DFT results

| Formula | Theory | Remark | Mean atomic volume [Å3/atom] |
|---|---|---|---|
| Heusler MnFe2Al | SevenNet-l3i5 (machine-learned potential) | not the ground state | 11 |